First-principles data

With r²SCAN, we obtain for NdCrAsO [P4/nmm] an As quadrupolar coupling constant C_Q (absolute value) of 14.7 MHz, an As NQR frequency ν_NQR (highest line) of 7.35 MHz, an oxygen electric field gradient (V_zz) of 1.13 ×10²¹ V/m², a quadrupole asymmetry parameter for oxygen of 0.00, an O quadrupolar coupling constant C_Q (absolute value) of 0.698 MHz and an O NQR frequency ν_NQR (highest line) of 0.210 MHz.